Calculated properties

Compound	Space group	System	Functional	Surface energy [J/m²]
monoclinic Li12B2P3O4(PO4)3	P21	(001) slab	r2SCAN+rVV10	0.27